Computed values

Within r2SCAN+rVV10, the etch step (*O)SiF3 + HF(g) → *OH + SiF4(g) (HF breaking the last Si-O back bond; once the site has reacted with 1 HF) on α-quartz SiO2(0001) surface with 9.7 F atoms/nm² (1.44 nm² cell) (remark: charges from the smooth valence density) is found to have a q_Bader(reacting O) at the TS of -1.56 e, a q_Bader(reacting Si) at the TS of 3.29 e, a q_Bader(reacting F) at the TS of -0.79 e and a q_Bader(reacting H) at the TS of 0.70 e.